Crystal	Case	Method	Remark	Result
TaN(100) (cubic, clean, distorted)	surface N atom (bonded to Ta, and to C of the adsorbate; 1.6 Å above the adsorbate-free surface's top heavy atom) beside reacted CO (turned into CNO (with N from the slab, on Ta)), coverage 0.65 per nm²	r2SCAN ΔSCF on r2SCAN+rVV10 geometries	its lab check passed, but had no case like this; the thin slab distorts; the surface is metastable, as it has a lower form; includes a rearrangement of the slab; the slab is probably too thin, so it may be 0.4 eV off; other products may be lower	N 1s core-electron binding energy (CEBE) from E<sub>F</sub> on a scale anchored to one measured line 398.76 eV; N 1s binding energy shift relative to the substrate peak 0.34 eV; initial-state term of ΔE<sub>B</sub>(N 1s) relative to the substrate line -1.15 eV; relaxation contribution to the N 1s chemical shift with respect to the substrate peak 1.49 eV
α-cristobalite SiO<sub>2</sub>(101) surface with 4.9 single silanol groups per nm²	N atom (in C6H17N3Sn; bonded to 2 C and Sn; accepting an H bond from O; one of 3 alike) of the adsorbed product of the step O-Sn(NMe2)3* + H → O-Sn(NMe2)2(NMeCH2)* + H2 (earlier: Sn(NMe2)4 binds at O-H and loses NMe2 as HNMe2), coverage 0.61 per nm²	r2SCAN ΔSCF on r2SCAN+rVV10 geometries	its lab check passed, but had no case like this; the product may have lower forms; less sure, as electrons probably drifted into a level that the hole pulls down	binding energy E<sub>b</sub> of the nitrogen 1s level with respect to the vacuum level of the surface without adsorbates (calibrated to one measured line) 404.36 eV
F-terminated m-HfO<sub>2</sub>(-111) (18.3 F nm⁻²)	N atom (bonded to 2 C and Si, and to Hf of the surface; one of 2 alike) of intact adsorbed SiMe2(NMe2)2, coverage 0.76 per nm²	PBEsol ΔSCF on r2SCAN+rVV10 geometries	its lab check passed, but had no case like this; the surface is metastable, as it has a lower form; a bond of the surface opens	binding energy E<sub>b</sub> of the nitrogen 1s level with respect to the vacuum level of the surface without adsorbates (calibrated to one measured line) 406.63 eV
β-Si3N4(0001) with 6.0 NH2 and 6.0 NH per nm²	N atom (in Cl4H2NSi2; bonded to 2 H and Si; donating an H bond to N) of the adsorbed product of the step N-Si(SiCl3)Cl2* + NH3 → N-Si(SiCl3)Cl(NH2)* + HCl (earlier: Si2Cl6 binds at N-H and loses Cl as HCl; SiCl3 = trichlorosilyl), coverage 0.67 per nm²	r2SCAN ΔSCF on r2SCAN+rVV10 geometries	its lab check passed, but had no case like this; the product may have lower forms	binding energy E<sub>b</sub> of the nitrogen 1s level with respect to the vacuum level of the surface without adsorbates (calibrated to one measured line) 402.49 eV; N 1s binding energy shift relative to the substrate peak 2.07 eV; initial-state term of ΔE<sub>B</sub>(N 1s) relative to the substrate line 1.18 eV; relaxation contribution to the N 1s chemical shift with respect to the substrate peak 0.89 eV
clean TiN(100)	surface N atom (bonded to 5 Ti, and to Hf of the adsorbate; 0.1 Å above the adsorbate-free surface's top heavy atom) beside the adsorbed product of the step HfCl4 → HfCl3* + Cl*, coverage 0.86 per nm²	r2SCAN ΔSCF on r2SCAN+rVV10 geometries	its lab check passed, but had no case like this; the program warned about the relaxation's electronic state; the product may have lower forms	N 1s core-electron binding energy (CEBE) from E<sub>F</sub> on a scale anchored to one measured line 397.71 eV; N 1s binding energy shift relative to the substrate peak 0.49 eV; initial-state term of ΔE<sub>B</sub>(N 1s) relative to the substrate line 0.43 eV; relaxation contribution to the N 1s chemical shift with respect to the substrate peak 0.06 eV
clean C54-TiSi<sub>2</sub>(001) slab	N atom (in N2; bonded to N) of reacted N2O (split into N2 (on Ti) and O (on Si and Ti)), coverage 0.64 per nm²	r2SCAN ΔSCF on r2SCAN+rVV10 geometries	its lab check passed, but had no case like this; the thin slab distorts; the surface is metastable, as it has a lower form; other products may be lower	N 1s core-electron binding energy (CEBE) from E<sub>F</sub> on a scale anchored to one measured line 398.90 eV
bare amorphous InGaZnO4	N atom (in H8NSi3; bonded to 3 Si, and to Zn of the surface) of reacted trisilylamine (split into H8NSi3 (on O and Zn) and H (on Ga)), coverage 0.86 per nm²	PBEsol ΔSCF on r2SCAN+rVV10 geometries	its lab check passed, but had no case like this; one small patch, and a learned potential made the glass; other products may be lower	binding energy E<sub>b</sub> of the nitrogen 1s level with respect to the vacuum level of the surface without adsorbates (calibrated to one measured line) 404.64 eV
bare Ru(0001) slab	N atom (bonded to 2 C, and to Ru of the surface) of intact adsorbed 1,2,4-triazole, coverage 0.99 per nm²	r2SCAN ΔSCF on r2SCAN+rVV10 geometries	its lab check passed, but had no case like this	N 1s core-electron binding energy (CEBE) from E<sub>F</sub> on a scale anchored to one measured line 398.40 eV
bare W(110)	N atom (bonded to H and 2 Si, and to W of the surface) of intact adsorbed SiMe3(NHSiMe3), coverage 0.88 per nm²	RPBE ΔSCF on r2SCAN+rVV10 geometries	its lab check passed, but had no case like this; at best metastable, as a reacted form is lower	N 1s core-electron binding energy (CEBE) from E<sub>F</sub> on a scale anchored to one measured line 398.49 eV
clean NiAl(110)	N atom (bonded to H and 2 C, and to Al of the surface) of intact adsorbed HNMe2, coverage 1.08 per nm²	PBEsol ΔSCF on r2SCAN+rVV10 geometries	its lab check passed, but had no case like this	N 1s core-electron binding energy (CEBE) from E<sub>F</sub> on a scale anchored to one measured line 400.37 eV
TiN(111)/m-HfO<sub>2</sub>(001)/TiN(111) stack	mean line of the regular N atoms inside the electrode in a stack	LAK ΔSCF on r2SCAN geometries	one small model of the interface	BE(N 1s) from the Fermi level after calibration against a single measured line 397.00 eV
clean AlN(10-10)	surface N atom (bonded to 2 Al, and to W of the adsorbate; 0.2 Å above the adsorbate-free surface's top heavy atom; one of 2 alike) beside reacted WF6 (split into F4W (on Al and N) and 2 × F (on Al)), coverage 1.08 per nm²	PBEsol ΔSCF on r2SCAN+rVV10 geometries	its lab check passed, but had no case like this; other products may be lower	binding energy E<sub>b</sub> of the nitrogen 1s level with respect to the vacuum level of the surface without adsorbates (calibrated to one measured line) 402.09 eV; N 1s binding energy shift relative to the substrate peak 0.73 eV
bare (100)-oriented germanium surface with asymmetric dimers in a primitive (2×2) pattern	N atom (in C9H24HfN3; bonded to 2 C and Hf) of the adsorbed product of the step Hf(NEtMe)4 → Hf(NEtMe)3* + NEtMe*, coverage 0.78 per nm²	r2SCAN ΔSCF on r2SCAN+rVV10 geometries	its lab check passed, but had no case like this; the product may have lower forms	binding energy E<sub>b</sub> of the nitrogen 1s level with respect to the vacuum level of the surface without adsorbates (calibrated to one measured line) 403.08 eV
SiO<sub>2</sub> layer on the (001) surface of silicon	added N atom (bonded to 3 Si at 1.79 to 1.85 Å; 1.2 Å into the Si from the interface) at a Si dangling bond (backed by three Si, a model of the Pb1 centre) with N in place of the Si (charge 0; 1.2 Å into the Si from the interface) in a stack	HSE06 ΔSCF	atoms' shifts narrowly missed their lab check; one small model of the interface	N 1s binding energy relative to the Si valence band maximum, calibrated to one experimental peak 397.32 eV
bare Cu(111)	N atom (bonded to 3 H, and to Cu of the surface) of intact adsorbed NH3, coverage 1.14 per nm²	r2SCAN ΔSCF on r2SCAN+rVV10 geometries	-	N 1s core-electron binding energy (CEBE) from E<sub>F</sub> on a scale anchored to one measured line 400.03 eV
gaseous bis(1-dimethylamino-2-methyl-2-propoxo)germanium (Ge(dmamp)2)	N atom (bonded to 3 C), isolated molecule	RPBE ΔSCF on r2SCAN+rVV10 geometries	-	N 1s CEBE (vs. vacuum, calibrated to one measured line) 404.55 eV; N 1s XPS peak shift in binding energy, referenced to N with 3 bonded H neighbours in NH<sub>3</sub> vapour -0.97 eV